Calculated properties

uncovered W(100) substrate, one impact of a neutral 8 eV He atom, incident along the normal, on a line that passes 0.55 Å from W at the top and 1.49 Å from W 1.5 Å below the top, slab at 0 K by r2SCAN molecular dynamics (remark: one trajectory, not a mean) → depth of the lowest point of the He trajectory below the topmost target atom (negative above it) -1.08 Å, projectile–W distance of closest approach 1.26 Å, maximum W recoil energy in the slab 0.44 eV